[optB88-vdW//rev-vdW-DF2] MoZn7 (space group Fm-3m, #225) (remark: not checked against measurements): harmonic ΔG of formation at 200 °C = 0.002 eV per atom, harmonic ΔG of formation at 300 °C = 0.005 eV per atom, harmonic ΔG of formation at 400 °C = 0.008 eV per atom
[RPBE//rev-vdW-DF2] Magnéli phase V5O9 (remark: not checked against measurements; open d shells are described poorly without a U): harmonic formation free energy at 200 °C relative to solid V and gaseous O2 at 1 bar = -1.871 eV per atom, harmonic formation free energy at 300 °C relative to solid V and gaseous O2 at 1 bar = -1.810 eV per atom, harmonic formation free energy at 400 °C relative to solid V and gaseous O2 at 1 bar = -1.751 eV per atom
[r²SCAN+rVV10//rev-vdW-DF2] ZnI2 (space group I41/acd) (remark: not checked against measurements): harmonic formation free energy at 200 °C relative to solid Zn and gaseous I2 at 1 bar = -0.680 eV per atom, harmonic formation free energy at 300 °C relative to solid Zn and gaseous I2 at 1 bar = -0.629 eV per atom, harmonic formation free energy at 400 °C relative to solid Zn and gaseous I2 at 1 bar = -0.579 eV per atom
[optB88-vdW//rev-vdW-DF2] Ir3Si5 (space group P2_1/c, #14) (remark: not checked against measurements): harmonic ΔG of formation at 200 °C = -0.518 eV per atom, harmonic ΔG of formation at 300 °C = -0.516 eV per atom, harmonic ΔG of formation at 400 °C = -0.515 eV per atom
[r²SCAN+rVV10//rev-vdW-DF2] hP12-WB2 (remark: not checked against measurements): harmonic ΔG of formation at 200 °C = -0.349 eV per atom, harmonic ΔG of formation at 300 °C = -0.350 eV per atom, harmonic ΔG of formation at 400 °C = -0.351 eV per atom
[RPBE//rev-vdW-DF2] Co2Al5 (space group P6_3/mmc, #194) (remark: not checked against measurements): harmonic ΔG of formation at 200 °C = -0.408 eV per atom, harmonic ΔG of formation at 300 °C = -0.403 eV per atom, harmonic ΔG of formation at 400 °C = -0.398 eV per atom
[RPBE//rev-vdW-DF2] Cu2Al3 (space group P-3m1) (remark: not checked against measurements): harmonic ΔG of formation at 200 °C = -0.151 eV per atom, harmonic ΔG of formation at 300 °C = -0.150 eV per atom, harmonic ΔG of formation at 400 °C = -0.149 eV per atom
[optB88-vdW//rev-vdW-DF2] Hf3P2 (space group Pnma, #62) (remark: not checked against measurements): harmonic Gibbs free energy of formation at 200 °C from solid Hf and black phosphorus = -1.125 eV per atom, harmonic Gibbs free energy of formation at 300 °C from solid Hf and black phosphorus = -1.120 eV per atom, harmonic Gibbs free energy of formation at 400 °C from solid Hf and black phosphorus = -1.115 eV per atom
[RPBE//rev-vdW-DF2] NbO2 (space group I4_1/a, #88) (remark: not checked against measurements): harmonic formation free energy at 200 °C relative to solid Nb and gaseous O2 at 1 bar = -2.035 eV per atom, harmonic formation free energy at 300 °C relative to solid Nb and gaseous O2 at 1 bar = -1.972 eV per atom, harmonic formation free energy at 400 °C relative to solid Nb and gaseous O2 at 1 bar = -1.910 eV per atom
[rev-vdW-DF2] τ-Co23B6 (remark: not checked against measurements; a lower electronic state may exist): harmonic ΔG of formation at 200 °C = -0.155 eV per atom, harmonic ΔG of formation at 300 °C = -0.156 eV per atom, harmonic ΔG of formation at 400 °C = -0.157 eV per atom
[optB88-vdW//rev-vdW-DF2] WCl2 (space group Cmce) (remark: not checked against measurements): harmonic formation free energy at 200 °C relative to solid W and gaseous Cl2 at 1 bar = -0.646 eV per atom, harmonic formation free energy at 300 °C relative to solid W and gaseous Cl2 at 1 bar = -0.592 eV per atom, harmonic formation free energy at 400 °C relative to solid W and gaseous Cl2 at 1 bar = -0.540 eV per atom
[rev-vdW-DF2] HfBr3 (space group P6_3/mcm, #193) (remark: not checked against measurements; has imaginary modes; open d shells are described poorly without a U): harmonic formation free energy at 200 °C relative to solid Hf and gaseous Br2 at 1 bar = -1.249 eV per atom, harmonic formation free energy at 300 °C relative to solid Hf and gaseous Br2 at 1 bar = -1.191 eV per atom, harmonic formation free energy at 400 °C relative to solid Hf and gaseous Br2 at 1 bar = -1.135 eV per atom
[optB88-vdW//rev-vdW-DF2] monoclinic CuF2 (space group P2_1/c, #14) (remark: not checked against measurements; open d shells are described poorly without a U): harmonic formation free energy at 200 °C relative to solid Cu and gaseous F2 at 1 bar = -1.408 eV per atom, harmonic formation free energy at 300 °C relative to solid Cu and gaseous F2 at 1 bar = -1.356 eV per atom, harmonic formation free energy at 400 °C relative to solid Cu and gaseous F2 at 1 bar = -1.305 eV per atom
[rev-vdW-DF2] WCl6 (space group R-3) (remark: not checked against measurements; has imaginary modes): harmonic formation free energy at 200 °C relative to solid W and gaseous Cl2 at 1 bar = -0.709 eV per atom, harmonic formation free energy at 300 °C relative to solid W and gaseous Cl2 at 1 bar = -0.645 eV per atom, harmonic formation free energy at 400 °C relative to solid W and gaseous Cl2 at 1 bar = -0.583 eV per atom